Computed values

r2SCAN meta-GGA run on BeCd2ZnTe4 [I-4, no. 82] (remark: without LO-TO splitting) finished: highest optical phonon frequency at Γ = 418 cm-1
r2SCAN meta-GGA run on CGe12Si3 [P3m1, no. 156] finished: atomic volume = 20.9 Å³/atom
DFT (PBEsol) run on Ga5Al2P3Sb4 [R3m] finished: C44 = 31.41 GPa, isotropic Poisson ratio (VRH) = 0.257, estimated Vickers hardness (empirical correlation) = 5.433 GPa, longitudinal acoustic velocity (polycrystalline average) = 4.848 km/s, aggregate shear-wave velocity VS = 2.773 km/s, Debye temperature from elastic constants = 314.1 K
DFT (PBEsol) run on Cs2KMoF6 [Fm-3m, no. 225] finished: atomic volume = 19.2 Å³/atom
B3LYP run on Ag2ZnGeTe2Se2 [P1] finished: calculated band gap = 1.28 eV
SevenNet-l3i5 (machine-learned potential) run on LaPdAg2 [R3m, no. 160] finished: C44 = 17.56 GPa, isotropic Poisson ratio (VRH) = 0.395, longitudinal acoustic velocity (polycrystalline average) = 3.420 km/s, aggregate shear-wave velocity VS = 1.425 km/s, Debye temperature from elastic constants = 169.7 K
HSE06+D3(BJ) run on GeSiC2 [P-6m2], -1% uniaxial strain along [11-20] finished: calculated smallest valence-to-conduction band gap at the same k-point = 2.367 eV, energy difference ΔE with respect to the unstrained lattice = 2.099 meV atom⁻¹, uniaxial normal stress (compression negative) = -4.804 GPa
DFT (PBEsol) run on Nb2Si [P-62m] finished: DOS within ~0.2 eV of EF = 0.911 states/eV per atom
r2SCAN meta-GGA run on Zr4Ta4ZnAu3 [I4mm, no. 107] finished: ΔHf = -0.29 eV atom⁻¹
HSE06 hybrid DFT run on WTiMo2C4 [Pmm2, no. 25] finished: DOS within ~0.2 eV of EF = 0.375 states/eV per atom
optB88-vdW run on Zr3NiO [Cmcm] finished: DOS within ~0.2 eV of EF = 0.701 states/eV per atom
r2SCAN meta-GGA run on Cd2PbS2Se [P1, no. 1], on the lattice of Cd2HgS2Se (remark: without LO-TO splitting) finished: highest optical phonon frequency at Γ = 268 cm-1
DFT (PBEsol) run on TaMoCo2 [Cmmm, no. 65] finished: ρ(300 K) = 15.9 μΩ cm
DFT (PBEsol) run on HfRhNiCu [Pmmm, no. 47], -0.8% biaxial strain in the (001) plane finished: lowest ω_opt(Γ) (< 0 if imaginary) = 132.9 cm-1
HSE06 hybrid DFT run on CdBeZn2S4 [P3m1], +6.75% shear strain between [1-100] and [0001] finished: calculated band gap = 2.91 eV
EAM (force field) run on Cu2Al7 [P-31m, no. 162] finished: Hill-averaged shear modulus GH = 36.04 GPa, Young's modulus E in the Hill approximation = 96.19 GPa, C11 = 148.8 GPa, C12 = 73.96 GPa, C13 = 66.70 GPa, C33 = 159.2 GPa
r2SCAN meta-GGA run on RbSc2F7 [Cmmm, no. 65] finished: atomic volume = 14.3 Å³/atom
r2SCAN meta-GGA run on ordered Ga0.5Al0.5P [P-4m2, no. 115], -0.8% biaxial strain in the (110) plane (remark: without LO-TO splitting) finished: highest optical phonon frequency at Γ = 464 cm-1
r2SCAN meta-GGA run on Bi2VO5 [Cmc21, no. 36] finished: total magnetic moment per atom = 0.12 μB per atom
HISS run on Tl2H2I3Br [Fmm2, no. 42], -0.5% biaxial strain in the (001) plane (remark: without LO-TO splitting) finished: highest optical phonon frequency at Γ = 1818 cm-1
HSE06 hybrid DFT run on MgSiF6 [Fm-3m] finished: calculated band gap = 9.91 eV
r2SCAN meta-GGA run on zinc-blende InSb, +3% biaxial strain in the (001) plane finished: energy difference ΔE with respect to the unstrained lattice = 11.02 meV atom⁻¹, average in-plane stress (tensile positive) = 1.647 GPa
HISS run on Ta2MoSe4Te2 [P3m1, no. 156], -2.4% uniaxial strain along [11-20] finished: DOS within ~0.2 eV of EF = 0.529 states/eV per atom
SOGGA run on TiZn2Si [P4/mmm], +2% biaxial strain in the (001) plane, other dimensions held finished: DOS within ~0.2 eV of EF = 0.307 states/eV per atom, Fermi-surface average of vF = 6.230 10⁵ m/s, energy difference ΔE with respect to the unstrained lattice = 10.26 meV atom⁻¹, average in-plane stress (tensile positive) = 6.110 GPa
r2SCAN meta-GGA run on Ta3W5 [P4/mmm, no. 123] finished: DOS within ~0.2 eV of EF = 0.432 states/eV per atom
GW (G0W0@r2SCAN) run on ordered Cd1.5Hg0.5MnTe3 [P3m1, no. 156] (remark: not the ground state) finished: calculated band gap = 1.06 eV
HSE06 hybrid DFT run on TiVRu2N2 [Imm2, no. 44] finished: DOS within ~0.2 eV of EF = 0.386 states/eV per atom
r2SCAN meta-GGA run on BaMoAsO6 [P312] finished: lowest ω_opt(Γ) (< 0 if imaginary) = 89.42 cm-1
r2SCAN meta-GGA run on Zr3NbPd2 [P4/mmm, no. 123] finished: c-axis resistivity–mean free path product = 11.53 10⁻¹⁶ Ω m²
optB88-vdW run on Z phase (TaCrN), +1.5% biaxial strain in the (001) plane finished: atomic volume = 11.3 Å³/atom
PET-OMat-S+D3(BJ) (machine-learned potential) run on ordered AlP0.5As0.25Sb0.25 [Amm2, no. 38] finished: ΔHf = -0.36 eV atom⁻¹
r2SCAN-L run on Y2SiMoO8 [I-4, no. 82] (remark: doubtful) finished: direction-averaged hole mass mh (harmonic mean) = 4.403 m0